Computed values

CuBO₂ delafossite / r2SCAN+rVV10 / calculated density: 5.92 g cm⁻³ / formation energy with respect to competing phases: 684 meV/atom / energy of cohesion: 5.21 eV/atom
K₂HgSe₂ in I4/mmm, no. 139 / r2SCAN+rVV10 with independent particles and HSE06's gap, where absorption reaches 1 per μm (remark: by direct transitions alone, 0.61 eV above the indirect gap) / absorption onset (α = 1 μm⁻¹): 3.10 eV
MgHfOs₂ in Fm3̄m, no. 225 / PBEsol / formation energy per atom: -0.05 eV/atom
K₂CuAs in Cmcm, no. 63 / r²SCAN / static k value: 10.5
TlI₃ in C2/m, no. 12 / HSE06 / calculated min. direct gap: 1.71 eV
NaSnP in R3m, no. 160 / HSE06+D3 / net spin moment: 0.00 Bohr magnetons per atom
InGeTe3 in P-31m / HSE06 / calculated min. direct gap: 1.30 eV
Na₂O₂ in Pa3̄, no. 205 / r²SCAN / electronic dielectric constant: 2.28